When Br₃Cl₃CsPdRb (space group #5) is calculated with DFT (PBEsol) (remark: doubtful: the cell and its end members may not have kept one structure), the alloy formation enthalpy from the F4̄3m parent compounds CsRbPdCl₆ and CsRbPdBr₆ is 3.200 meV/atom.